Calculated properties

[optB88-vdW] zinc monoselenide (P6_3/mmc): formation enthalpy = -0.44 eV/atom; vs experiment: ZnSe (F-43m): formation enthalpy -163 kJ/mol, or -0.8447 eV/atom (298 K)
[DFT-PBEsol] InAlNSb (P3m1): formation enthalpy = -0.01 eV/atom
[DFT-r2SCAN] Hf2AlNbN4 (I-4m2): formation enthalpy = -1.46 eV/atom
[DFT-PBEsol] In4SbAs3 (P-43m): formation enthalpy = -0.15 eV/atom
[DFT-PBEsol] Co4HfZrSi4 (Cmmm): formation enthalpy = -0.87 eV/atom
[PET-OMAD-S (machine-learned potential)] B3P2N (Imm2): formation enthalpy = -0.44 eV/atom
[SevenNet-l3i5 (machine-learned potential)] TaHfCN (P3m1): formation enthalpy = -1.13 eV/atom
[DFT (LDA)] GaAl3P4 (P-43m) (remark: doubtful: it includes the strain energy of another functional's geometry): formation enthalpy = -0.55 eV/atom
[DFT-PBE] InCuAg2 (I-4m2): formation enthalpy = 0.02 eV/atom
[DFT-PBEsol] RuRh (P-3m1): formation enthalpy = -0.01 eV/atom
[DFT-PBEsol] GaScN2 (R3m): formation enthalpy = -1.09 eV/atom
[DFT-PBE] B1 zinc monoxide: formation enthalpy = -1.27 eV/atom; vs experiment: ZnO (zincite, P63mc): formation enthalpy -83.7 kcal/mol (298 K)